Calculated properties

## PtAu in Cmmm, no. 65, (100) surface plane, t_film = 8.3 Å
PET-MAD-S 1.6 (machine-learned potential) results
surface energy γ: 1.88 J m-2

## Zr₄Ru in I4/m, no. 87, (101) surface plane, t_film = 12.1 Å
PBEsol results
surface energy γ: 2.10 J m-2

## Fe₂Co₃ in R3̄m, no. 166, (101̄1) surface plane, t_film = 8.5 Å
PET-OMat-S (machine-learned potential) results
remark: not the ground state
surface energy γ: 2.49 J m-2

## NiWO₄ in P2₁/c, no. 14, (010) surface plane, t_film = 4.7 Å
PET-OMat-S (machine-learned potential) results
surface energy γ: 0.77 J m-2

## C54-TiSi₂, (110) surface plane, t_film = 6.2 Å
HSE06 results
remark: doubtful: it includes the strain energy of another functional's geometry
surface energy γ: 2.15 J m-2

## MgTa4Rh5 in P4/mmm, (101) surface, 11.4 Å film
MS-PBEl results
remark: doubtful: it includes the strain energy of another functional's geometry
surface energy γ: 2.49 J m-2

## ZnSe in P4₂/mnm, no. 136, (110) surface plane, t_film = 12.1 Å
r²SCAN+D3(BJ) results
remark: doubtful: the cell's symmetry or starting geometry may have kept it from a lower structure
surface energy γ: 1.39 J m-2
expt.: ZnSe (F-43m): surface energy = 0.6 J/m² ((110) face, fracture energy, fracture experiments)

## NaCrSe₂ in R3m, no. 160, (112̄0) surface plane, t_film = 5.6 Å
SevenNet-0 (machine-learned potential) results
surface energy γ: 0.55 J m-2

## Mn₄GaC₂As in P6̄m2, no. 187, (112̄0) surface plane, t_film = 4.4 Å
r2SCAN results
remark: doubtful: it includes the strain energy of another functional's geometry
surface energy γ: 1.57 J m-2

## Mg6AuBi2 in P-62m, (10-10) surface, 19.8 Å film
SCAN+rVV10 results
remark: doubtful: it includes the strain energy of another functional's geometry
surface energy γ: 0.62 J m-2

## CrBr₂ in P4₂/mnm, no. 136, (001) surface plane, t_film = 9.4 Å
vdW-DF-cx results
remark: doubtful: it includes the strain energy of another functional's geometry
surface energy γ: 0.69 J m-2

## Mg₃VRh₄ in P4/mmm, no. 123, (110) surface plane, t_film = 6.5 Å
PET-OMat-S (machine-learned potential) results
surface energy γ: 1.61 J m-2

## Nb₂Co₇ in C2/m, no. 12, (001) surface plane, t_film = 17.5 Å
BEEF-vdW results
remark: doubtful: it includes the strain energy of another functional's geometry
surface energy γ: 2.42 J m-2

## V-phase Sc₂AlSi₂, (100) surface plane, t_film = 9.8 Å
TM results
remark: doubtful: it includes the strain energy of another functional's geometry
surface energy γ: 1.79 J m-2

## Pt4NiAu in P4/mmm, (110) surface, 7.8 Å film
HSEsol results
remark: doubtful: it includes the strain energy of another functional's geometry
surface energy γ: 2.09 J m-2

## Pd5Se in C2/m, (010) surface, 10.8 Å film
HSE06 results
remark: doubtful: it includes the strain energy of another functional's geometry
surface energy γ: 0.97 J m-2

## monoclinic wolframite ScNbO₄, (010) surface plane, t_film = 11.3 Å
r2SCAN results
remark: doubtful: the cells may differ in a second way, such as a distortion that only some of them made, so their differences needn't come from the stated change
surface energy γ: 0.96 J m-2

## Hf₂ZrC₃ in I4/mmm, no. 139, (100) surface plane, t_film = 9.8 Å
rMS-RPBEl results
remark: doubtful: it includes the strain energy of another functional's geometry
surface energy γ: 3.45 J m-2

## D023 MgAg₃ in I4/mmm, no. 139, (100) surface plane, t_film = 10.2 Å
r2SCAN results
surface energy γ: 1.04 J m-2

## CsTlZn₂Sb₂ in P3̄m1, no. 164, (112̄0) surface plane, t_film = 4.5 Å
PBEsol results
surface energy γ: 0.39 J m-2

## KAlS₂ in C2/c, no. 15, (001) surface plane, t_film = 10.1 Å
HSE06 results
surface energy γ: 0.52 J m-2

## ScHfAg in Pnma, no. 62, (010) surface plane, t_film = 9.5 Å
WC results
remark: doubtful: it includes the strain energy of another functional's geometry
surface energy γ: 1.68 J m-2

## BaPd₂Ag₄ in I4/mmm, no. 139, (100) surface plane, t_film = 7.0 Å
LDA results
remark: doubtful: it includes the strain energy of another functional's geometry
surface energy γ: 1.17 J m-2

## ordered Ga₀.₄Al₀.₆As₀.₆Sb₀.₄ in I4̄m2, no. 119, (100) surface plane, t_film = 8.3 Å
PBEsol results
surface energy γ: 0.64 J m-2